Calculated properties

At the r²SCAN+rVV10 level, Co3Pt2Ni3 in P-4m2 shows a density of states within about 0.4 eV of the Fermi level of 0.799 states/eV per atom, a spin polarisation near the Fermi level of -66.51 % and a largest spin moment on one atom of 2.143 μB. According to r2SCAN meta-GGA, Cr2Mn in P-3m1 has a volume of 11.0 Å³/atom. According to r²SCAN+SOC, a (110) slab of Sc4PdGa3 in P4/mmm (11.7 Å slab) has a density of states within about 0.2 eV of the Fermi level of 0.622 states/eV per atom. According to GGA-PBEsol, a neutral O vacancy (3-fold site) in SrFeO2Cl in C2/m (30-atom cell) (remark: not the ground state; doubtful: the moment doesn't fit the electron count, so bands are partly filled on this k-mesh) has a density of states within about 0.4 eV of the Fermi level of 0.361 states/eV per atom, a spin polarisation near the Fermi level of -50.35 %, a net spin moment of the cell of 24.11 μB and a largest spin moment on one atom of 3.593 μB. According to DFT-LDA, Sc3RuCoAl4 in P-6 has a density of states within about 0.4 eV of the Fermi level of 0.601 states/eV per atom. According to r2SCAN meta-GGA, the (11-20) surface of PtPdNi2 in R3m (6.7 Å film) has a density of states within about 0.2 eV of the Fermi level of 0.874 states/eV per atom, a spin polarisation near the Fermi level of -57.30 % and a largest spin moment on one atom of 1.050 μB. According to HISS, In3AlN2As2 in Cm has a density of states within about 0.4 eV of the Fermi level of 0.054 states/eV per atom. At the MGGAC level, the (100) surface of CsAlTe2 in I4/mcm (4.5 Å film) shows an electron affinity of 2.17 eV. At the optB86b-vdW level, a freestanding sheet of antimony telluride shows an ionization energy of 5.12 eV. At the HISS level, a (101) slab of BaMg2Bi2 in I4/mmm (8.8 Å slab) shows a theoretical band gap of 1.39 eV. At the r2SCAN meta-GGA level, the neutral Va_Sb defect in Ba4SbTe2Br in I4/mmm (simulation box of 40 atoms) shows a mean outward shift of the defect site's first shell of neighbours of 0.048 Å and a largest shift of a host atom of 0.080 Å. At the r²SCAN+SOC level, a (001) slab of IrGaGe2 in Cmcm (11.7 Å slab) shows a work function of 4.55 eV. According to GGA-PBEsol, a film, in (110) orientation, of Fe4Ge (≈9 Å thick, Fe → Co substitution at the outermost Fe sites) has a work function of 4.61 eV. According to r2SCAN meta-GGA, a (0001) slab of IrPt3Sb8 in R-3 (7.5 Å slab) has a work function of 4.58 eV. At the HSE06 hybrid DFT level, SrIr2In2 in I4/mmm shows a density of states within about 0.4 eV of the Fermi level of 0.398 states/eV per atom. At the BEEF-vdW level, the neutral Va_Ba defect (3-fold site) in Ba9In4 in P-1 (simulation box of 26 atoms) shows a density of states within about 0.4 eV of the Fermi level of 1.203 states/eV per atom. According to vdW-DF-cx, LiBaBi in P63/mmc has a bulk modulus of 29 GPa. According to PET-OMat-S (machine-learned potential), a (10-10) slab of Co4Pd in P-3m1 (8.8 Å slab) has a surface energy of 1.84 J/m2. At the HSE12 level, a film, in (010) orientation, of MgSiPAs (t_film ≈ 8 Å, surface ∥ parent {110}_tet) shows a theoretical band gap of 1.80 eV. At the HSE06 hybrid DFT level, the neutral Va_Sb defect (site 4 of 4) in In8PAs3Sb4 in Pm (32-atom supercell, referenced to the pure elements) (remark: doubtful: it includes the strain energy of another functional's geometry) shows a formation energy of 2.61 eV. According to GGA-PBEsol, Cu2CdSiSSe3 in Cm (remark: without LO-TO splitting) has a highest zone-center phonon frequency of 456 cm-1. According to HSE06+SOC, LiBaP in P-6m2 has a theoretical widest gap near the Fermi level of 1.464 eV and a theoretical gap between filled and empty levels of 1.464 eV. At the HSE06 hybrid DFT level, a (100) slab of Hf2TiN3 in P21/m (10.8 Å slab) shows a work function of 3.96 eV. According to BEEF-vdW, Hf2CSb in P63/mmc (remark: doubtful: it includes the strain energy of another functional's geometry) has a formation energy of -0.74 eV/atom.